Simulation summary

Compound & Symmetry & Functional & Result \\
\hline
Y2OsI2 & R-3m & r2SCAN+rVV10 & crystallographic density D$_x$ 6.67 g/cm³; energy relative to competing phases 294 meV per atom; cohesive energy E$_c$ 4.77 eV/atom; N(E$_F$) 0.23 per eV per atom \\
Mg$_7$Co$_2$O$_9$ & No. 139 & r2SCAN+U & maximum local moment m$_{max}$ 2.57 μ_B; spontaneous magnetization 0.00 T; min(E$_{non}$-FM) − E$_{FM}$ -74 meV per magnetic atom \\